Computed values

Experiment gives SnF2 (C2/c) a formation enthalpy of -648.5 kJ/mol (298.15 K). SevenNet-l3i5 (machine-learned potential) gives SnF2 (Fm-3m) a formation energy from the elements of -2.2 eV per atom.

AM05 predicts that a neutral Si vacancy (site 1 of 2) in SiO2 (P-1) (36-atom cell) has a M_tot per cell of 4 μB.

SevenNet-l3i5 (machine-learned potential) gives the (11-20) Cs2PtCl3I3 surface (R3m) (4.0 Å thick film) a γ_surf of 0.0 J/m².

PBE+D3(BJ) gives InGaS2 (R3m) a min. optical phonon freq. at Γ (imag. as negative) of 57.34 cm-1.